Task: estimate the PBE0-D3(BJ) result for the gas-phase reaction Sn(iPrCp)2 → Sn(iPrCp) + iPrCp.
Answer: shortest Sn-C distance to the leaving ligand in the reactant 2.568 Å, maximum Sn-C distance to the leaving ligand in the reactant 2.844 Å, summed Wiberg-Mayer bond order to the departing ligand 0.97, q<sub>Bader</sub>(LG), reactant (LG = leaving group) -0.50 e and electronic dissociation energy with fragments kept at their geometries in the reactant 310 kJ/mol

Task: estimate the PBE0-D3(BJ) result for the gas-phase reaction Sn(MeCp)2 → Sn(MeCp) + MeCp.
Answer: shortest Sn-C distance to the leaving ligand in the reactant 2.573 Å, maximum Sn-C distance to the leaving ligand in the reactant 2.837 Å, summed Wiberg-Mayer bond order to the departing ligand 0.97, q<sub>Bader</sub>(LG), reactant (LG = leaving group) -0.50 e and electronic dissociation energy with fragments kept at their geometries in the reactant 304 kJ/mol

Q: What does PBE0-D3(BJ) give for the gas-phase reaction Sn(C5Me5)2 → Sn(C5Me5) + C5Me5?
A: The shortest Sn-C distance to the leaving ligand in the reactant is 2.580 Å, the maximum Sn-C distance to the leaving ligand in the reactant is 2.801 Å, the summed Wiberg-Mayer bond order to the departing ligand is 0.96, the q<sub>Bader</sub>(LG), reactant (LG = leaving group) is -0.48 e and the electronic dissociation energy with fragments kept at their geometries in the reactant is 281 kJ/mol.